Calculated properties

* CaPdAl [Pnma]: r2SCAN imaginary part of the interband dielectric function at 0.5 eV 69, imaginary part of the interband dielectric function at 0.75 eV 51, imaginary part of the interband dielectric function at 1 eV 32, imaginary part of the interband dielectric function at 1.25 eV 26, imaginary part of the interband dielectric function at 1.5 eV 21, imaginary part of the interband dielectric function at 2 eV 12
* SnPd2Mg3 [Cmmm]: r2SCAN imaginary part of the interband dielectric function at 0.5 eV 29, imaginary part of the interband dielectric function at 0.75 eV 38, imaginary part of the interband dielectric function at 1 eV 42, imaginary part of the interband dielectric function at 1.25 eV 24, imaginary part of the interband dielectric function at 1.5 eV 26, imaginary part of the interband dielectric function at 2 eV 22
* Al3Ca2Si [R-3m]: r2SCAN imaginary part of the interband dielectric function at 3 eV 14, imaginary part of the interband dielectric function at 5 eV 5.9
* Zn3AgSc2 [Fmmm]: r2SCAN imaginary part of the interband dielectric function at 0.5 eV 61, imaginary part of the interband dielectric function at 0.75 eV 45, imaginary part of the interband dielectric function at 1 eV 26, imaginary part of the interband dielectric function at 1.25 eV 19, imaginary part of the interband dielectric function at 1.5 eV 20, imaginary part of the interband dielectric function at 2 eV 11
* Al2CaSi2 [P6_3/mmc]: r2SCAN imaginary part of the interband dielectric function at 0.5 eV 0.52, imaginary part of the interband dielectric function at 0.75 eV 0.87, imaginary part of the interband dielectric function at 1 eV 1.1, imaginary part of the interband dielectric function at 1.25 eV 4.9, imaginary part of the interband dielectric function at 1.5 eV 8.1, imaginary part of the interband dielectric function at 2 eV 7.7
* Pt4LaSi [Cmcm]: r2SCAN imaginary part of the interband dielectric function at 3 eV 14, imaginary part of the interband dielectric function at 5 eV 8.8
* Ti4Sb3 [I-43d]: r2SCAN imaginary part of the interband dielectric function at 0.5 eV 59, imaginary part of the interband dielectric function at 0.75 eV 39, imaginary part of the interband dielectric function at 1 eV 38, imaginary part of the interband dielectric function at 1.25 eV 28, imaginary part of the interband dielectric function at 1.5 eV 17, imaginary part of the interband dielectric function at 2 eV 15
* Sn3Ni3Mg2 [P6_3/mcm]: r2SCAN imaginary part of the interband dielectric function at 0.5 eV 76, imaginary part of the interband dielectric function at 0.75 eV 50, imaginary part of the interband dielectric function at 1 eV 39, imaginary part of the interband dielectric function at 1.25 eV 23, imaginary part of the interband dielectric function at 1.5 eV 18, imaginary part of the interband dielectric function at 2 eV 26
* Ni2Mg3Y4 [P2/m]: r2SCAN imaginary part of the interband dielectric function at 0.5 eV 83, imaginary part of the interband dielectric function at 0.75 eV 50, imaginary part of the interband dielectric function at 1 eV 28, imaginary part of the interband dielectric function at 1.25 eV 21, imaginary part of the interband dielectric function at 1.5 eV 18, imaginary part of the interband dielectric function at 2 eV 15
* CaMg6In2 [P4/mmm]: r2SCAN imaginary part of the interband dielectric function at 3 eV 5.6, imaginary part of the interband dielectric function at 5 eV 2.0
* Ba3Zn2Si4 [C2/m]: r2SCAN imaginary part of the interband dielectric function at 0.5 eV 13, imaginary part of the interband dielectric function at 0.75 eV 17, imaginary part of the interband dielectric function at 1 eV 14, imaginary part of the interband dielectric function at 1.25 eV 11, imaginary part of the interband dielectric function at 1.5 eV 11, imaginary part of the interband dielectric function at 2 eV 12
* La2GaP [Cmcm]: r2SCAN+rVV10 imaginary part of the interband dielectric function at 0.5 eV 27, imaginary part of the interband dielectric function at 0.75 eV 11, imaginary part of the interband dielectric function at 1 eV 7.3, imaginary part of the interband dielectric function at 1.25 eV 9.8, imaginary part of the interband dielectric function at 1.5 eV 13, imaginary part of the interband dielectric function at 2 eV 11
* Ga3Cu7Ca2 [P2/m]: r2SCAN imaginary part of the interband dielectric function at 0.5 eV 82, imaginary part of the interband dielectric function at 0.75 eV 52, imaginary part of the interband dielectric function at 1 eV 27, imaginary part of the interband dielectric function at 1.25 eV 17, imaginary part of the interband dielectric function at 1.5 eV 11, imaginary part of the interband dielectric function at 2 eV 6.8
* SnIn4AgSe8 [R3m]: r2SCAN+rVV10 imaginary part of the interband dielectric function at 3 eV 5.9, imaginary part of the interband dielectric function at 5 eV 10
* Hf2WNi [P4/mmm]: r2SCAN imaginary part of the interband dielectric function at 0.5 eV 63, imaginary part of the interband dielectric function at 0.75 eV 52, imaginary part of the interband dielectric function at 1 eV 35, imaginary part of the interband dielectric function at 1.25 eV 27, imaginary part of the interband dielectric function at 1.5 eV 25, imaginary part of the interband dielectric function at 2 eV 20
* BaGa7 [C2/m]: r2SCAN imaginary part of the interband dielectric function at 0.5 eV 64, imaginary part of the interband dielectric function at 0.75 eV 55, imaginary part of the interband dielectric function at 1 eV 58, imaginary part of the interband dielectric function at 1.25 eV 59, imaginary part of the interband dielectric function at 1.5 eV 46, imaginary part of the interband dielectric function at 2 eV 33
* AlZn6Mg5 [Immm]: r2SCAN imaginary part of the interband dielectric function at 0.5 eV 154, imaginary part of the interband dielectric function at 0.75 eV 93, imaginary part of the interband dielectric function at 1 eV 77, imaginary part of the interband dielectric function at 1.25 eV 39, imaginary part of the interband dielectric function at 1.5 eV 24, imaginary part of the interband dielectric function at 2 eV 17
* Y2LaP3 [Immm]: r2SCAN imaginary part of the interband dielectric function at 3 eV 8.7, imaginary part of the interband dielectric function at 5 eV 9.0
* Ga6AgY [P4/mmm]: r2SCAN imaginary part of the interband dielectric function at 3 eV 21, imaginary part of the interband dielectric function at 5 eV 5.3
* MgRuRhGe [F-43m]: r2SCAN imaginary part of the interband dielectric function at 3 eV 11, imaginary part of the interband dielectric function at 5 eV 5.4
* In3La2Ge3 [Pmmm]: r2SCAN imaginary part of the interband dielectric function at 0.5 eV 97, imaginary part of the interband dielectric function at 0.75 eV 55, imaginary part of the interband dielectric function at 1 eV 43, imaginary part of the interband dielectric function at 1.25 eV 36, imaginary part of the interband dielectric function at 1.5 eV 29, imaginary part of the interband dielectric function at 2 eV 19
* Pd3Zr2 [I4/mmm]: r2SCAN imaginary part of the interband dielectric function at 3 eV 13, imaginary part of the interband dielectric function at 5 eV 13
* PdCa4Sr [Immm]: r2SCAN imaginary part of the interband dielectric function at 3 eV 2.3, imaginary part of the interband dielectric function at 5 eV 2.2
* FeNbTe2 [P21/c]: r2SCAN+rVV10 imaginary part of the interband dielectric function at 3 eV 13, imaginary part of the interband dielectric function at 5 eV 8.5
* TiSc3 [P6_3/mmc]: r2SCAN imaginary part of the interband dielectric function at 0.5 eV 35, imaginary part of the interband dielectric function at 0.75 eV 33, imaginary part of the interband dielectric function at 1 eV 25, imaginary part of the interband dielectric function at 1.25 eV 25, imaginary part of the interband dielectric function at 1.5 eV 23, imaginary part of the interband dielectric function at 2 eV 22
* PtAg4 [R-3m]: r2SCAN imaginary part of the interband dielectric function at 0.5 eV 72, imaginary part of the interband dielectric function at 0.75 eV 42, imaginary part of the interband dielectric function at 1 eV 24, imaginary part of the interband dielectric function at 1.25 eV 12, imaginary part of the interband dielectric function at 1.5 eV 7.5, imaginary part of the interband dielectric function at 2 eV 6.2
* AlAuSc [Pnma]: r2SCAN imaginary part of the interband dielectric function at 3 eV 9.5, imaginary part of the interband dielectric function at 5 eV 11
* Zn23Er6 [Fm-3m]: r2SCAN imaginary part of the interband dielectric function at 0.5 eV 56, imaginary part of the interband dielectric function at 0.75 eV 46, imaginary part of the interband dielectric function at 1 eV 46, imaginary part of the interband dielectric function at 1.25 eV 43, imaginary part of the interband dielectric function at 1.5 eV 41, imaginary part of the interband dielectric function at 2 eV 24
* PtTi3N [Cmcm]: r2SCAN imaginary part of the interband dielectric function at 3 eV 13, imaginary part of the interband dielectric function at 5 eV 10
* CuRhZrY [F-43m]: r2SCAN imaginary part of the interband dielectric function at 3 eV 9.8, imaginary part of the interband dielectric function at 5 eV 12
* Ga5Zn2Ti5 [C2/m]: r2SCAN imaginary part of the interband dielectric function at 3 eV 13, imaginary part of the interband dielectric function at 5 eV 16
* Ru2NbCa [P4/mmm]: r2SCAN imaginary part of the interband dielectric function at 3 eV 16, imaginary part of the interband dielectric function at 5 eV 11